First-principles data

Hf3Rh2PtAl3 in P-62m was studied in SevenNet-0 (machine-learned potential) (remark: doubtful: it relaxed to a cell whose proportions differ from the given one's by over 8%), where its elastic constant C44 equals 44.62 GPa, its Poisson's ratio (Hill average) equals 0.410, its longitudinal speed of sound in a polycrystal equals 4.257 km/s, its transverse speed of sound in a polycrystal equals 1.661 km/s and its elastic Debye temperature equals 217.8 K.